When Li2FeO3 [Cmc21] ((100) biaxial strain, ε = +1%) is calculated with PBEsol0 (remark: doubtful: the step to a band edge, which was taken from another method's bands, may not hold here), the theoretical minimum vertical band gap is 3.059 eV.